Calculated properties

formula	symmetry	theory	result
SnPdNb2	P21/m, monoclinic	r2SCAN	intraband plasma frequency 4.17 eV; vF,rms 4.68 ×10⁵ m/s; product of resistivity and mean free path 15.0 ×10⁻¹⁶ Ω m²; ħω_p,min 2.47 eV; ωp,max 5.12 eV; product of bulk resistivity and mean free path (ρ0λ) along the optimal axis 10.2 ×10⁻¹⁶ Ω m²
AgSc6C3	P21/m, monoclinic	r2SCAN	elastic tensor component C46 -15.6 GPa